intermetallic Sc2CoAu (space group P4/mmm, tetragonal) | r²SCAN | unscreened plasma energy of free electrons: 4.69 eV | least unscreened plasma energy over polarisations: 2.40 eV | lowest plasmon: 12.72 eV | sunlight absorbed by an opaque piece: 45 % | daylight through a 10 nm film: 33 % | width of hyperbolic range: 0.27 eV
Ni5GeAs2 (space group Immm, orthorhombic) | r²SCAN | states at the Fermi level: 0.63 per eV per atom
CoSnO3 (cobalt metastannate) (space group R-3, rhombohedral) | r²SCAN+U | shear modulus: 65.7 GPa | Young's modulus: 175 GPa | Poisson ratio: 0.33 | density: 6.56 g/cm³ | hydrostatic bulk modulus: 170 GPa | universal anisotropy index: 0.45
MnSc2VO6 (space group P1) | r²SCAN+U | theoretical band gap: 1.21 eV
Sc3Ru4Sn (space group R-3m) | r²SCAN | reflectance (450 nm): 44 % | reflectance (550 nm): 43 % | reflectance (633 nm): 39 % | reflectance (650 nm): 37 %
V6PdSb (vanadium palladium antimonide) (space group Pm-3, cubic) | r²SCAN | elastic constant (C11): 260 GPa | elastic constant (C12): 71.1 GPa | elastic constant (C44): 62.3 GPa
intermetallic FeCo4Pt5 (space group Pmmm, orthorhombic) | r²SCAN | volume: 13.5 Å³/atom
intermetallic CaLa2Ni (space group Cmcm, orthorhombic) | r²SCAN | unscreened plasma energy of free electrons: 2.80 eV | least unscreened plasma energy over polarisations: 2.11 eV | lowest plasmon: 10.77 eV | plasmonic quality −ε1/ε2 at 633 nm: 0.14 | sunlight absorbed by an opaque piece: 42 % | daylight through a 10 nm film: 27 %
Ir2(SO4)3 (iridium(III) sulfate) (space group R-3, rhombohedral) | r²SCAN + spin-orbit coupling | valence spin splitting: 0.00 meV | valence spin splitting coefficient α: 0.00 eV Å | conduction spin splitting: 0.00 meV | conduction spin splitting coefficient α: 0.00 eV Å
B2 LiMg (space group Pm-3m, cubic) | r²SCAN | unscreened plasma energy of free electrons: 7.26 eV | lowest plasmon: 9.98 eV | plasmonic quality −ε1/ε2 at 633 nm: 0.98 | sunlight absorbed by an opaque piece: 22 % | daylight through a 10 nm film: 29 % | mean interband ε2 from 800 to 2500 nm: 8.9
BaSr5As4 (space group C2/m) | r²SCAN+rVV10 | mean Bader charge (Ba): 1.23 e | mean Bader charge (Sr): 1.37 e | mean Bader charge (As): -2.02 e
intermetallic KAu4In2 (space group I4/mcm, tetragonal) | r²SCAN | shear modulus: 22.4 GPa | Young's modulus: 61.0 GPa | Poisson ratio: 0.36 | density: 10.9 g/cm³ | hydrostatic bulk modulus: 65.7 GPa | universal anisotropy index: 0.54